First-principles data

With HSEsol, we obtain for Mo7N8Ta [No. 8] a density of states N(E) averaged over approximately E_F ± 0.4 eV of 0.267 states/eV per atom.